r²SCAN+SOC predicts that a neutral B_i center in TaCuGe2 (space group #129) (32-atom cell, from the pure elements) (remark: doubtful: it includes the strain energy of another functional's geometry) has an E_f of 2.31 eV.

PET-OMAD-S (machine-learned potential) predicts that a neutral V_Pt center in Pt2Pd8Bi (space group #2) (33-atom cell, from the pure elements) has an E_f of 1.52 eV.

HSE06 hybrid DFT gives a neutral Al_P center (next to 2 Al and 2 Ga) in ordered Ga0.8Al0.2P0.8As0.2 (space group #119) (50-atom cell, from the pure elements) (remark: doubtful: it includes the strain energy of another functional's geometry) an E_f of 4.13 eV.

r2SCAN meta-GGA gives a neutral Hf_Sr center in ordered SrHf0.5Ti0.5O3 (space group #12) (30-atom cell, from the pure elements) an E_f of 2.50 eV.

r²SCAN+SOC predicts that a neutral Pt vacancy (site 4 of 5) in TiPt12Sn3 (space group P4/mmm) (32-atom cell, from the pure elements) (remark: doubtful: it includes the strain energy of another functional's geometry) has an E_f of 1.24 eV.

r2SCAN meta-GGA gives a neutral In_Ti center (site 2 of 3) in Ti5AuIn4 (space group #123) (40-atom cell, from the pure elements) an E_f of 0.90 eV.

SevenNet-0 (machine-learned potential) gives a neutral Sc vacancy in MgScNi4 (space group F-43m) (24-atom cell, from the pure elements) an E_f of 2.92 eV.

WC predicts that a neutral Si vacancy (site 8 of 9) in Sn4GeSi9 (space group Cm) (42-atom cell, from the pure elements) (remark: doubtful: it includes the strain energy of another functional's geometry) has an E_f of 1.01 eV.